First-principles data

FeCoB₂ (Amm2)
functional: SevenNet-0 (machine-learned potential)
volume: 7.9 Å³/atom

RhPd2 (C2/m)
functional: PET-MAD-S 1.6 (machine-learned potential)
volume: 14.5 Å³/atom